Computed values

LDA predicts that rhombohedral BaSrMn₂F₁₂ (barium strontium manganese fluoride) [R3̄m] (remark: doubtful: it includes the strain energy of another functional's geometry) has a SrMnF₆–BaMnF₆ mixing energy (R3̄m endmembers as reference) of 0.805 meV/atom.